First-principles data

- rhombohedral Al3B2N5 (R3m, No. 160): HSE06 calculated width of the largest electronic gap close to EF 4.313 eV, calculated energy separation between the highest filled and lowest empty states 4.313 eV
- 2H-ScCuO2, In atom occupying a Cu lattice site, site fraction 1/8: vdW-DF2 calculated width of the largest electronic gap close to EF 1.329 eV, calculated energy separation between the highest filled and lowest empty states 1.329 eV; vs measured: undoped ScCuO2 (phase not stated): optical gap 3.3 eV